DFT results

| compound | symmetry | system | theory | remark | result |
|---|---|---|---|---|---|
| (2×2)-O_hcp/Ru(0001) at θ_O = 0.25 | - | surface Ru atom (bonded to 9 Ru, and to N of the adsorbate; 1.2 Å below the adsorbate-free surface's top heavy atom) beside intact adsorbed aniline, adsorbed at a surface density of 0.99 × 10¹⁴ per cm² | RPBE ΔSCF on r²SCAN+rVV10 geometries | its lab check passed, but had no case like this | Ru 3d5/2 core-level binding energy relative to E_F (calibrated against one experimental peak) 279.71 eV; ruthenium 3d5/2 core-electron binding energy shift (ΔCEBE) from the same level in the substrate -0.29 eV |
| diamond cubic Si | Fd-3m | S on Si's site next to interstitial C, charge +1, spin 1/2, about Cs symmetry | hybrid DFT (HSE06) | - | summed spin population Σρ(C) 0.57 electrons; summed spin population Σρ(S) 0.01 electrons; summed spin population Σρ(Si) 0.41 electrons |
| Hf | P63/mmc | Al migration by the vacancy mechanism, on Hf's site, paired with a vacancy of Hf | DFT (r2SCAN) | - | μ(Al) at the transition state 0.0 μB; relaxation volume at the saddle point -10.7 Å^3; d_min(Al-Hf) at the TS 2.76 angstrom |
| amorphous indium gallium zinc oxide with an atomic ratio of In:Ga:Zn = 3:1:2 | - | O atom (bonded to 2 In, 1 Ga and 1 Zn at 1.85 to 2.27 Å), pristine structure from quench run 1 | r²SCAN with semicore states | such values missed their lab check; a learned potential made the glass | ¹⁷O quadrupolar coupling constant C_Q 3.12 MHz |
| glassy Si2N2O | - | reaction Si-O + H2 → Si-H + H-O of one molecule with one Si-O bond, at the TS for a typical Si–O bond with length 1.65 Å and Si–O–Si angle 115°, attacked Si having 1 O and 3 N neighbors, leaving O having 2 Si | r²SCAN+rVV10 | a learned potential made the glass | Bader atomic charge Q of the attacked silicon centre 3.05 e; net atomic charge of the leaving O from Bader analysis -1.56 e; net Bader charge on the reacting molecule's attacking H -0.64 e; transferred-H Bader charge 0.59 e |
| Si0.5Ge0.5 (100) (2x1, H termination, 1 H/dimer atom) | - | reaction Si-H* + AlMe3 → Si-AlMe2* + CH4 (ligand exchange on a hydrogen-ended surface), lateral cell area of 1.22 nm² | transition-state theory on rev-vdW-DF2//r²SCAN+rVV10 | not checked against measurements; one random arrangement of the alloy | log rate (base 10, s⁻¹ per free site) with the gas at 1 Torr as the initial state, at 100 °C -6.1; log rate (base 10, s⁻¹ per free site) with the gas at 1 Torr as the initial state, at 200 °C -4.7; log rate (base 10, s⁻¹ per free site) with the gas at 1 Torr as the initial state, at 300 °C -3.8; log rate (base 10, s⁻¹ per free site) with the gas at 1 Torr as the initial state, at 400 °C -3.1; log10 of the rate coefficient in s⁻¹ for crossing the barrier out of the adsorbed state at 100 °C 0.6; log10 of the rate coefficient in s⁻¹ for crossing the barrier out of the adsorbed state at 200 °C 3.1 |
| gas-phase ion-pair formation e⁻ + GaF3(OMe2) → GaF2(OMe2)⁺ + F⁻ + e⁻ | - | - | ωB97M-V//ωB97X-D3(BJ) | not checked against measurements | thermochemical threshold E_th(0 K) 9.24 eV |
| bare Mo(110) | - | reaction SiMe3Cl → C3H8ClSi* + H* (by C-H scission; SiMe3Cl = chlorotrimethylsilane), 1.12 nm² cell, gas at 10 Pa | transition-state theory on rev-vdW-DF2//r²SCAN+rVV10 | this method missed its lab check on sticking probabilities; assumes that the H is carried off; with estimated vibrations | log10(net TOF / s⁻¹) at 150 °C, without competing reactions 2.6; log10(net TOF / s⁻¹) at 250 °C, without competing reactions 2.2; log10(net TOF / s⁻¹) at 350 °C, without competing reactions 2.0; log10(net TOF / s⁻¹) at 450 °C, without competing reactions 1.8 |